Calculated properties

We ran r2SCAN+D3(BJ) on Al₄TeSe₂S (P3m1) (cell parameters taken from Ga₄TeSe₂S) and found that its shear modulus (VRH average) is 21.49 GPa, its E_Hill is 53.84 GPa, its elastic constant C11 is 97.71 GPa, its elastic constant C12 is 27.00 GPa and its elastic constant C13 is 13.77 GPa.
When Ca₄Te₃Se (Pm3̄m) is calculated with SevenNet-0 (machine-learned potential), the shear modulus (VRH average) is 21.89 GPa, the E_Hill is 56.17 GPa, the elastic constant C11 is 82.91 GPa, the elastic constant C12 is 23.20 GPa, the elastic constant C44 is 17.76 GPa and the ν (Hill average) is 0.283.
When Tl₂MgAs₂ (R3̄m) is calculated with PET-MAD-S 1.6 (machine-learned potential), the shear modulus (VRH average) is 19.41 GPa, the E_Hill is 50.89 GPa, the elastic constant C11 is 73.01 GPa, the elastic constant C12 is 28.38 GPa, the elastic constant C13 is 30.33 GPa and the elastic constant C33 is 80.46 GPa.
We ran PET-OMat-S (machine-learned potential) on Ni₂GdSi₃ (P6/mmm) and found that its shear modulus (VRH average) is 70.19 GPa, its E_Hill is 178.9 GPa, its elastic constant C11 is 223.8 GPa, its elastic constant C12 is 108.0 GPa, its elastic constant C13 is 55.23 GPa and its elastic constant C33 is 307.7 GPa.
When CuAgI₂ (P3m1) is calculated with PBEsol, the shear modulus (VRH average) is 9.77 GPa, the E_Hill is 27.07 GPa, the elastic constant C11 is 50.22 GPa, the elastic constant C12 is 31.83 GPa and the elastic constant C13 is 31.69 GPa.
When Hf₂N₂S (P6₃/mmc) is calculated with PET-OMAD-S (machine-learned potential), the shear modulus (VRH average) is 75.96 GPa, the E_Hill is 199.1 GPa, the elastic constant C11 is 295.1 GPa, the elastic constant C12 is 164.9 GPa, the elastic constant C13 is 99.56 GPa and the elastic constant C33 is 270.2 GPa.
When Al₂NiNb (I4/mmm) is calculated with MACE-MPA-0 (machine-learned potential) (remark: doubtful: it relaxed to a cell whose proportions differ from the given one's by over 8%), the shear modulus (VRH average) is 37.67 GPa, the E_Hill is 104.1 GPa, the ν (Hill average) is 0.382, the isotropic aggregate VP is 5.697 km/s, the vt (polycrystal) is 2.493 km/s and the θD from elastic constants is 347.1 K.
When ScInAl2O6 (P-3m1) is calculated with SevenNet-0 (machine-learned potential), the shear modulus (VRH average) is 85.24 GPa, the E_Hill is 221.9 GPa, the elastic constant C11 is 278.8 GPa, the elastic constant C12 is 142.3 GPa, the elastic constant C13 is 135.9 GPa and the elastic constant C33 is 293.0 GPa.
When Hg₃S₂Te (P3m1) is calculated with Stillinger-Weber (force field), the shear modulus (VRH average) is 17.57 GPa, the E_Hill is 47.69 GPa, the elastic constant C11 is 77.14 GPa, the elastic constant C12 is 43.33 GPa, the elastic constant C13 is 43.01 GPa and the elastic constant C33 is 90.28 GPa.
We ran GFN1-xTB (tight binding) on Al₄P₂AsSb (R3m) and found that its shear modulus (VRH average) is 16.70 GPa, its E_Hill is 46.38 GPa, its elastic constant C11 is 108.3 GPa, its elastic constant C12 is 60.21 GPa, its elastic constant C13 is 39.95 GPa and its elastic constant C33 is 127.8 GPa.
We ran PBE on AlInAsSb (Pmm2) and found that its shear modulus (VRH average) is 27.02 GPa and its E_Hill is 68.36 GPa.
When GaAl₅P₆ (P31m) is calculated with GFN1-xTB (tight binding), the shear modulus (VRH average) is 37.18 GPa, the E_Hill is 94.11 GPa, the elastic constant C11 is 122.5 GPa, the elastic constant C12 is 45.84 GPa, the elastic constant C13 is 31.07 GPa and the elastic constant C33 is 141.0 GPa.
We ran SevenNet-0 (machine-learned potential) on SnHfGe₂O₈ (Cmmm) and found that its shear modulus (VRH average) is 104.2 GPa, its E_Hill is 266.3 GPa, its ν (Hill average) is 0.277, its isotropic aggregate VP is 6.919 km/s, its vt (polycrystal) is 3.840 km/s and its θD from elastic constants is 569.7 K.
We ran PBEsol on rock-salt SrSe (Fm3̄m) and found that its shear modulus (VRH average) is 29.15 GPa, its E_Hill is 72.01 GPa, its elastic constant C11 is 106.5 GPa, its elastic constant C12 is 14.66 GPa and its elastic constant C44 is 21.32 GPa.
Experimentally, ZrC (Fm-3m) has a shear modulus of 172 GPa (single crystal, 298 K), a Young's modulus of 400 GPa (B1), a C11 of 472 GPa (single crystal, 298 K, carbon-deficient, ZrC0.89 to ZrC0.94), a C12 of 98.7 GPa (rock salt, single crystal), a C44 of 159.3 GPa (rock salt, single crystal) and a Poisson's ratio of 0.2 (face-centred cubic). We ran PET-OMat-S (machine-learned potential) on rock-salt ZrC and found that its shear modulus (VRH average) is 155.7 GPa, its E_Hill is 377.2 GPa, its elastic constant C11 is 448.6 GPa, its elastic constant C12 is 102.3 GPa, its elastic constant C44 is 145.0 GPa and its ν (Hill average) is 0.211.
Experimentally, CuCl (F-43m) has a Young's modulus of 24.8 GPa. Experimentally, CuCl (zincblende, F-43m) has a shear modulus of 8.78 GPa (Hill average from single-crystal stiffnesses, ultrasonic pulse), a Poisson's ratio of 0.396 (Hill average from single-crystal stiffnesses, ultrasonic pulse) and a longitudinal speed of sound of 3.512 km/s (Hill average from single-crystal stiffnesses, ultrasonic pulse). When CuCl (Fm-3m) is calculated with PBEsol+D3(BJ), the shear modulus (VRH average) is 11.54 GPa, the E_Hill is 33.07 GPa, the relative energy vs. the wurtzite polymorph is 42.26 meV atom⁻¹, the ν (Hill average) is 0.433 and the isotropic aggregate VP is 4.248 km/s.
When PbSiGe2 (P3m1) is calculated with MACE-MPA-0 (machine-learned potential), the shear modulus (VRH average) is 21.74 GPa, the E_Hill is 57.62 GPa, the elastic constant C11 is 82.87 GPa, the elastic constant C12 is 40.10 GPa, the elastic constant C13 is 35.96 GPa and the elastic constant C33 is 106.6 GPa.
We ran MACE-MPA-0+D3(BJ) (machine-learned potential) on Ta₂BaLi₂O₇ (I4/mmm) and found that its shear modulus (VRH average) is 67.13 GPa, its E_Hill is 167.8 GPa, its elastic constant C11 is 271.4 GPa, its elastic constant C12 is 149.5 GPa, its elastic constant C13 is 72.94 GPa and its elastic constant C33 is 89.90 GPa.
We ran PET-MAD-S 1.6 (machine-learned potential) on Al₃Sb₂As (P3m1) and found that its shear modulus (VRH average) is 30.90 GPa, its E_Hill is 78.15 GPa, its elastic constant C11 is 99.35 GPa, its elastic constant C12 is 35.09 GPa, its elastic constant C13 is 28.83 GPa and its elastic constant C33 is 113.8 GPa.
We ran PET-MAD-S 1.6 (machine-learned potential) on Sc₂GaN₃ (P3m1) and found that its shear modulus (VRH average) is 41.47 GPa, its E_Hill is 112.2 GPa, its elastic constant C11 is 235.9 GPa, its elastic constant C12 is 124.0 GPa, its elastic constant C13 is 126.6 GPa and its elastic constant C33 is 111.0 GPa.
We ran PBEsol+D3 on cubic SnCsBr₃ and found that its shear modulus (VRH average) is 12.82 GPa, its E_Hill is 33.19 GPa, its elastic constant C11 is 61.95 GPa, its elastic constant C12 is 9.41 GPa, its elastic constant C44 is 7.57 GPa and its ν (Hill average) is 0.294.
We ran PET-OMat-S+D3(BJ) (machine-learned potential) on Al₈Te₂Se₃S₃ (Cm) and found that its shear modulus (VRH average) is 12.82 GPa, its E_Hill is 33.20 GPa and its ν (Hill average) is 0.295.
When HfGe₂SiO₈ (Immm) is calculated with PET-MAD-S 1.6 (machine-learned potential), the shear modulus (VRH average) is 131.5 GPa and the E_Hill is 332.1 GPa.
When TaAlO₄ (I4̄m2) is calculated with LDA, the shear modulus (VRH average) is 74.11 GPa, the E_Hill is 198.0 GPa, the elastic constant C11 is 418.2 GPa, the elastic constant C12 is 125.2 GPa and the elastic constant C13 is 137.5 GPa.